DFT results

[MACE-MPA-0 (machine-learned potential)] La2O3 (lanthanum sesquioxide) [P6/mmm, no. 191], P321 before optimization: total energy with respect to the Ia-3 structure = 265.2 meV atom⁻¹
[GGA-PBE] In2O3 (diindium trioxide) [Pnma, no. 62]: total energy with respect to the Ia-3 structure = 226.9 meV atom⁻¹
[GGA-PBEsol] elemental silicon-XII: total energy with respect to the Ia-3 structure = -4.21 meV atom⁻¹
[SevenNet-0 (machine-learned potential)] Y2O3 (yttrium sesquioxide) [P21/m, no. 11]: total energy with respect to the Ia-3 structure = 88.82 meV atom⁻¹